compound  theory  remark  result
bcc tungsten(110) contact to orthorhombic As<sub>2</sub>SO<sub>6</sub>(001)  r2SCAN+rVV10 with HSE06 band edges  this method failed a lab check: a barrier's change between two metals on one substrate  electron barrier height 3.90 eV; hole barrier height 1.82 eV
tetragonal tin dioxide (100)/α-Mg<sub>3</sub>Sb<sub>2</sub>(10-11) heterojunction  r2SCAN+rVV10 with HSE06 band edges  -  E<sub>v</sub>(SnO<sub>2</sub>) - E<sub>v</sub>(Mg<sub>3</sub>Sb<sub>2</sub>) -3.69 eV; E<sub>c</sub>(SnO<sub>2</sub>) - E<sub>c</sub>(Mg<sub>3</sub>Sb<sub>2</sub>) -1.35 eV